| formula | symmetry | system | theory | remark | result |
|---|---|---|---|---|---|
| AlVO4 | C2/m | Ni on V's site | r2SCAN with HSE06 band edges | further charges may be stable | acceptor ionization energy (0/-1) 1.95 eV; (0/-1) charge transition level below the CBM 1.92 eV; (-1/-2) charge transition level above the VBM 2.21 eV; (-1/-2) charge transition level below the CBM 1.66 eV |
| hexagonal Li3P | P63/mmc | Li vacancy, site 4f at 1/3 2/3 0.58 | DFT-HSE06 | - | acceptor ionization energy (0/-1) 0.13 eV; (0/-1) charge transition level below the CBM 1.17 eV |
| SrBiS<sub>2</sub>F | P4/nmm | lithium at the strontium position (Li<sub>Sr</sub>) | r2SCAN+rVV10 with HSE06 band edges | further charges may be stable; By its imaginary polar vibration the perfect crystal would distort at 0 K, and these numbers are for the undistorted form | acceptor ionization energy (0/-1) 0.09 eV; (0/-1) charge transition level below the CBM 1.13 eV |
| GaAlP<sub>2</sub> (gallium aluminum phosphide) | P-4m2 | vacancy on the phosphorus sublattice (V<sub>P</sub>) | DFT-HSE06 | further charges may be stable | (+3/+1) charge transition level above the VBM 0.29 eV; (+3/+1) charge transition level below the CBM 1.99 eV; (+1/-1) charge transition level above the VBM 1.53 eV; (+1/-1) charge transition level below the CBM 0.76 eV |
| β-Si3N4 | P63/m | C on N's site next to Hf on Si's site | PBE0 | - | (+1/0) charge transition level above the VBM 1.63 eV; acceptor ionization energy (0/-1) 2.18 eV |
| defect chalcopyrite zinc gallium telluride | - | vacancy on the zinc sublattice (V<sub>Zn</sub>) | DFT-HSE06 | - | (-1/-2) charge transition level above the VBM 0.63 eV; (-1/-2) charge transition level below the CBM 1.17 eV |
| BaSb<sub>2</sub>O<sub>6</sub> (barium antimonate) | P-31m | vacancy on the oxygen sublattice (V<sub>O</sub>) | r2SCAN with HSE06 band edges | - | (-1/-2) charge transition level above the VBM 4.68 eV; (-1/-2) charge transition level below the CBM 0.14 eV |
| BaNiO₂ | Cmcm, no. 63 | hydrogen interstitial | DFT-HSE06 | further charges may be stable | (+1/-1) charge transition level above the VBM 1.37 eV; (+1/-1) charge transition level below the CBM 1.31 eV |
| spinel ZnGa2O4 | Fd-3m | Zn on Ga's site | r2SCAN with HSE06 band edges | further charges may be stable | acceptor ionization energy (0/-1) 1.71 eV; (0/-1) charge transition level below the CBM 2.69 eV |
| diamond (carbon) | - | hydrogen–beryllium complex (H<sub>i</sub>–Be<sub>C</sub>) | DFT-HSE06 | at or just beyond a band edge in HSE06 | (+1/0) charge transition level above the VBM -0.08 eV; donor ionization energy (+1/0) 5.38 eV |
| MgAs2 | I4122 | As vacancy | r2SCAN with HSE06 band edges | - | (+1/-1) charge transition level above the VBM 1.04 eV; (+1/-1) charge transition level below the CBM 0.45 eV |
| Cd<sub>2</sub>ZnTe<sub>2</sub>Se | Cmc2<sub>1</sub> | vacancy on the zinc sublattice (V<sub>Zn</sub>) | r2SCAN+rVV10 with HSE06 band edges | further charges may be stable | (-1/-2) charge transition level above the VBM 0.72 eV; (-1/-2) charge transition level below the CBM 1.03 eV |
| m-zirconium dioxide | - | vacancy–aluminum complex (V<sub>O</sub>–Al<sub>Zr</sub>) | DFT-r2SCAN | - | (+2/+1) charge transition level above the VBM 0.06 eV; (+1/0) charge transition level above the VBM 3.44 eV; acceptor ionization energy (0/-1) 3.81 eV |
| rock-salt CaSe | Fm-3m | N on Se's site | r2SCAN+rVV10 with HSE06 band edges | - | acceptor ionization energy (0/-1) 0.85 eV; (0/-1) charge transition level below the CBM 2.12 eV |
| Ca<sub>3</sub>Ga<sub>2</sub>N<sub>4</sub> (calcium gallium nitride) | C2/c | lithium at the calcium position (Li<sub>Ca</sub>), Wyckoff 4e, x = 0, y = 0.1, z = 0.25 | DD-RSH-CAM | further charges may be stable | (+1/-1) charge transition level above the VBM 0.22 eV; (+1/-1) charge transition level below the CBM 3.32 eV |
| tetragonal BTO | - | cobalt at the barium position (Co<sub>Ba</sub>) | r2SCAN with HSE06 band edges | further charges may be stable; By its imaginary polar vibration the perfect crystal would distort at 0 K, and these numbers are for the undistorted form | (+2/+1) charge transition level above the VBM 0.53 eV; (+2/+1) charge transition level below the CBM 2.78 eV; (+1/0) charge transition level above the VBM 1.88 eV; donor ionization energy (+1/0) 1.43 eV |